Simulation summary

Calculations on an interstitial H atom in BeHgTe₂ [Pna2₁, #33] with the study of a defect (r²SCAN+rVV10, against HSE06's band edges) yield a formation energy of interstitial H⁺ at the valence-band top of 1.13 eV and a defect's formation energy in mid-gap, under the growth that favours it of 1.78 eV.
With DFT-HSE06, we obtain for SnCuCsO₃ [C2/c, #15] a calculated least direct gap of 2.32 eV and a calculated band gap with spin-orbit coupling of 2.16 eV.
With r²SCAN with spin-orbit coupling, by independent particles and with the shift to HSE06's gap, at 589 nm, we obtain for TcTi₁₅Pb₈O₃₉N [Cm, #8] (gap: HSE06, wavelength: 589, thickness: 500) a refractive index at 589 nm, if that lies below the direct gap with spin-orbit coupling of 2.28 and a birefringence at 589 nm, if that lies below the direct gap with spin-orbit coupling of 0.109.
Calculations on VTi₄C₄N [I4/m, #87] with DFT-r2SCAN yield a bulk modulus of 269 GPa.